Computed values

HSE06 on r2SCAN geometries predicts that an O atom (bonded to 1 Ga and 2 Zn; 3.74 Å from the defect) at an O vacancy (charge 0; the missing O was bonded to 1 Ga and 2 Zn; nearest metals Zn at 1.8 Å, Zn at 2.4 Å, Ga at 3.5 Å, Zn at 3.6 Å and Zn at 3.6 Å) in InGaZnO₄ with an amorphous structure (remark: such values missed their lab check; a learned potential made the glass; it may ionize in a larger cell; includes a lasting rearrangement of the glass) has a ¹⁷O QCC (C_Q) of -4.31 MHz.
HSE06 on r2SCAN geometries gives an O atom (bonded to 1 In, 1 Ga and 1 Zn; 2.90 Å from the defect) at interstitial H (charge -1; as H on metal; nearest metals Ga at 1.6 Å, Zn at 1.9 Å, Ga at 2.5 Å, Zn at 3.2 Å and Zn at 3.5 Å) in amorphous 1:3:6 indium-gallium-zinc oxide (remark: such values missed their lab check; a learned potential made the glass; usually not the lowest form at this charge) a ¹⁷O QCC (C_Q) of 4.56 MHz.
LAK on r2SCAN geometries predicts that an O atom (neighbours Zn at 1.92 Å (which has 4 O), Zn at 2.00 Å (4 O), Zn at 2.01 Å (4 O), Zn at 2.05 Å (4 O); 2.42 Å from the defect) at an O vacancy (charge +2; the missing O was bonded to 1 Ga and 3 Zn; nearest metals Zn at 2.2 Å, Zn at 2.4 Å, Ga at 2.4 Å, Zn at 2.6 Å and Ga at 3.1 Å) in amorphous In-Ga-Zn oxide (In:Ga:Zn = 1:1:4) (remark: such values missed their lab check; a learned potential made the glass) has a ¹⁷O QCC (C_Q) of -1.38 MHz and an EFG tensor asymmetry of 0.62.
HSE06 on r2SCAN geometries predicts that an O atom (bonded to 2 Ga and 1 Zn at 1.82 to 1.94 Å) in amorphous 3:1:2 indium-gallium-zinc oxide (quenched sample no. 1, free of defects) (remark: such values missed their lab check; a learned potential made the glass) has a ¹⁷O QCC (C_Q) of 6.08 MHz.
DFT-r2SCAN predicts that an O atom (bonded to 3 Zn; to 1 Ga and 3 Zn without the defect; 2.40 Å from the defect) at an O vacancy (charge +2; the missing O was bonded to 2 Ga and 2 Zn; nearest metals Ga at 1.8 Å, Zn at 2.3 Å, Zn at 2.6 Å, Ga at 2.6 Å and Zn at 3.0 Å) in amorphous Ga-Zn mixed oxide with a molar Ga-to-Zn ratio of 2:1 (remark: such values missed their lab check; a learned potential made the glass; includes a lasting rearrangement of the glass) has a ¹⁷O QCC (C_Q) of 5.07 MHz and an EFG tensor asymmetry of 0.30.
LAK on r2SCAN geometries gives an O atom (bonded to 3 In and 1 Ga at 2.11 to 2.19 Å) in amorphous 4:1:1 indium-gallium-zinc oxide (quenched sample no. 3, free of defects) (remark: such values missed their lab check; a learned potential made the glass) a ¹⁷O QCC (C_Q) of -2.19 MHz.
LAK on r2SCAN geometries predicts that an O atom (bonded to 3 In at 2.04 to 2.08 Å) in amorphous 3:1:1 indium-gallium-zinc oxide (quenched sample no. 1, free of defects) (remark: such values missed their lab check; a learned potential made the glass) has a ¹⁷O QCC (C_Q) of 3.69 MHz.
DFT-r2SCAN predicts that an O atom (bonded to 2 In and 2 Zn; 2.62 Å from the defect) at an O vacancy (charge +2; the missing O was bonded to 2 In and 2 Zn; nearest metals Zn at 2.3 Å, In at 2.5 Å, In at 2.7 Å, Zn at 3.1 Å and Zn at 3.2 Å) in amorphous In-Zn mixed oxide with a molar In-to-Zn ratio of 1:1 (remark: such values missed their lab check; a learned potential made the glass) has a ¹⁷O QCC (C_Q) of 3.16 MHz and an EFG tensor asymmetry of 0.68.
HSE06 on r2SCAN geometries predicts that an O atom (neighbours Zn at 1.88 Å (which has 4 O), Zn at 1.93 Å (4 O), In at 2.07 Å (5 O); 3.32 Å from the defect) at an O vacancy (charge 0; the missing O was bonded to 3 In; nearest metals In at 1.8 Å, In at 1.9 Å, In at 2.3 Å, Zn at 3.1 Å and Zn at 3.2 Å) in amorphous In-Zn mixed oxide with a molar In-to-Zn ratio of 1:5 (remark: such values missed their lab check; a learned potential made the glass) has a ¹⁷O QCC (C_Q) of 4.43 MHz and an EFG tensor asymmetry of 0.54.
DFT-r2SCAN predicts that an O atom (bonded to 3 In and 1 Zn; 3.22 Å from the defect) at interstitial H (charge +1; as a hydroxyl; nearest metals Zn at 2.3 Å, In at 2.6 Å, In at 2.7 Å, In at 2.8 Å and In at 2.9 Å) in amorphous 5:1:3 indium-gallium-zinc oxide (remark: such values missed their lab check; a learned potential made the glass) has a ¹⁷O QCC (C_Q) of 3.16 MHz and an EFG tensor asymmetry of 0.85.
HSE06 on r2SCAN geometries predicts that an O atom (bonded to 3 Ga at 1.84 to 1.91 Å) in amorphous Ga2O3 (defect-free, quenched sample 4) (remark: such values missed their lab check; a learned potential made the glass) has a ¹⁷O QCC (C_Q) of 7.33 MHz.